cubic ordered Mg₀.₇₅Hg₀.₂₅Te [P4̄3m] | SCAN0 | calculated E_gap: 2.67 eV
monoclinic ordered AgAuSe₀.₂₅S₀.₇₅ [Cm] | PET-OMat-S+D3(BJ) (machine-learned potential) | highest Γ-point phonon frequency of the simulation cell: 315.5 1/cm